DFT results

## ordered GaP$_{0.4}$As$_{0.6}$ (I$\bar{4}$m2, #119), -2.4% isotropic strain within the (001) plane
DFT-LDA results
directionally averaged hole effective mass (harmonic mean): 0.143 m0
elastic strain energy: 10.91 meV atom⁻¹
avg. in-plane stress (+ = tension): -3.439 GPa

## MgBiSbSe4 (C2/m), +1% uniaxial strain along [100]
DFT (PBE) results
remark: doubtful: the differences between the cells may be largely numerical noise or rounding
directionally averaged hole effective mass (harmonic mean): 0.983 m0

## Ba$_{4}$GaTaO$_{8}$ (C2/m, #12), uniaxially strained by +1.2% along [100]
DFT (PBEsol) results
remark: doubtful
directionally averaged hole effective mass (harmonic mean): 3.218 m0

## ordered MoS$_{1.5}$Se$_{0.5}$, two-dimensional crystal, ε$_{biax}$ = +1% in plane
SCAN results
directionally averaged hole effective mass (harmonic mean): 2.404 m0
elastic strain energy: 3.145 meV atom⁻¹
average in-plane stress σ$_{2D}$ (+ tensile, − compressive): 1.591 N/m

## AlIn2GaO6 (R3)
r2SCAN meta-GGA results
remark: doubtful
directionally averaged hole effective mass (harmonic mean): 1.900 m0

## ordered In$_{0.75}$Ga$_{0.25}$AlO$_{3}$ (R3, #146), 10 GPa
DFT (PBE) results
directionally averaged hole effective mass (harmonic mean): 3.572 m0

## GeSi$_{2}$O$_{6}$ (C222, #21), +1% strain along the [100] axis, no transverse cell relaxation
DFT (PBE) results
remark: doubtful
directionally averaged hole effective mass (harmonic mean): 2.818 m0

## ordered W$_{0.5}$Mo$_{0.5}$O$_{3}$ (Cmm2, #35), uniaxially strained by -3% along [001]
DFT (PBEsol) results
directionally averaged hole effective mass (harmonic mean): 1.643 m0
elastic strain energy: 3.410 meV atom⁻¹
tension-positive uniaxial stress: -2.264 GPa

## ordered K$_{1.5}$Li$_{1.5}$Bi (P$\bar{6}$m2, #187)
r2SCAN meta-GGA results
directionally averaged hole effective mass (harmonic mean): 0.319 m0

## GeSi5N8 (I-4)
GFN1-xTB (tight binding) results
remark: doubtful
directionally averaged hole effective mass (harmonic mean): 2.352 m0

## ordered Sn$_{0.2}$Si$_{0.8}$C (I$\bar{4}$m2, #119), -0.75% isotropic strain within the (100) plane
GFN1-xTB (tight binding) results
directionally averaged hole effective mass (harmonic mean): 0.800 m0
elastic strain energy: 1.866 meV atom⁻¹
avg. in-plane stress (+ = tension): -3.428 GPa

## ordered Mg$_{0.5}$Cd$_{0.5}$SnO$_{2}$ (Pm, #6)
r2SCAN meta-GGA results
directionally averaged hole effective mass (harmonic mean): 1.137 m0

## ordered Sn$_{0.2}$Ge$_{0.8}$Te (I4/mmm, #139)
DFT (PBE) results
remark: doubtful: the gap is so narrow that the bands may be inverted
directionally averaged hole effective mass (harmonic mean): 0.032 m0

## ordered Ga$_{0.5}$In$_{1.5}$O$_{3}$ (Pm, #6), uniaxially strained by +3% along [100]
PBE+D3(BJ) results
remark: doubtful
directionally averaged hole effective mass (harmonic mean): 2.002 m0

## ordered Sr$_{0.5}$Ca$_{0.5}$SnO$_{3}$ (I$\bar{4}$2m, #121)
DFT (PBEsol) results
remark: doubtful
directionally averaged hole effective mass (harmonic mean): 1.553 m0

## CsKH$_{4}$SO$_{5}$ (Cm, #8)
PBEsol+D3(BJ) results
remark: doubtful
directionally averaged hole effective mass (harmonic mean): 3.464 m0

## SiPBr (Ima2, #46)
DFT-LDA results
remark: doubtful
directionally averaged hole effective mass (harmonic mean): 0.976 m0

## Ti4PdPt3Sn4 (P-43m)
GLLB-SC results
directionally averaged hole effective mass (harmonic mean): 0.780 m0

## sibirskite (CaHBO$_{3}$), -1% isotropic strain within the (001) plane
DFT (PBE) results
remark: doubtful
directionally averaged hole effective mass (harmonic mean): 3.485 m0

## InScGaAlO6 (R3)
rSCAN results
remark: doubtful
directionally averaged hole effective mass (harmonic mean): 2.140 m0

## LaPb$_{2}$TaO$_{6}$ (Amm2, #38)
r2SCAN+rVV10 results
remark: doubtful
directionally averaged hole effective mass (harmonic mean): 0.887 m0

## LiPSe2 (Cc), on the lattice of LiAsSe2
DFT (PBE) results
remark: doubtful
directionally averaged hole effective mass (harmonic mean): 0.718 m0

## Mg2CdZn3Se6 (P3m1), +1% biaxial strain in the (11-20) plane, other dimensions held
WC results
directionally averaged hole effective mass (harmonic mean): 0.400 m0
elastic strain energy: 2.007 meV atom⁻¹
avg. in-plane stress (+ = tension): 1.236 GPa

## YLuSi$_{2}$O$_{7}$ (C2, #5), uniaxially strained by +0.8% along [001]
r2SCAN meta-GGA results
directionally averaged hole effective mass (harmonic mean): 2.655 m0
elastic strain energy: 0.273 meV atom⁻¹
tension-positive uniaxial stress: 1.045 GPa

## ordered Ge$_{0.3125}$Si$_{0.6875}$ (Pm, #6), +0.5% isotropic strain within the (001) plane
DFT (PBEsol) results
directionally averaged hole effective mass (harmonic mean): 0.166 m0
elastic strain energy: 0.668 meV atom⁻¹
avg. in-plane stress (+ = tension): 1.019 GPa

## MgTaNbO6 (P-421m), +3% biaxial strain in the (100) plane
DFT (PBEsol) results
directionally averaged hole effective mass (harmonic mean): 2.204 m0
elastic strain energy: 17.66 meV atom⁻¹
avg. in-plane stress (+ = tension): 8.278 GPa

## gamma-Si3N4 (Fd-3m)
DFT (PBE) results
remark: doubtful
directionally averaged hole effective mass (harmonic mean): 0.771 m0

## IrVO$_{3}$ (R3c, #161)
DFT (PBE) results
remark: not the ground state; doubtful: the gap is so narrow that the bands may be inverted
directionally averaged hole effective mass (harmonic mean): 3.889 m0

## BaPbZr$_{2}$O$_{6}$ (Pmm2, #25)
DFT (PBE) results
remark: doubtful
directionally averaged hole effective mass (harmonic mean): 1.711 m0

## Mo2SSe3 (P3m1), +2% biaxial strain in the (0001) plane, other dimensions held
GFN1-xTB (tight binding) results
remark: doubtful: it relaxed to a cell whose proportions differ from the given one's by over 8%
directionally averaged hole effective mass (harmonic mean): 1.292 m0
elastic strain energy: 7.528 meV atom⁻¹
avg. in-plane stress (+ = tension): 3.020 GPa

## Mg4ZrSnO8 (P2/m)
LDA+U results
directionally averaged hole effective mass (harmonic mean): 1.450 m0

## Sc$_{3}$In$_{2}$AlN$_{6}$ (C2/m, #12), -2.4% biaxial strain parallel to (001), zero out-of-plane strain
DFT (PBEsol) results
directionally averaged hole effective mass (harmonic mean): 0.702 m0
avg. in-plane stress (+ = tension): -13.28 GPa